First-principles data

zirconium diarsenide (ZrAs2) (No. 62)
functional: r²SCAN
calculated energy band gap: 0.0 eV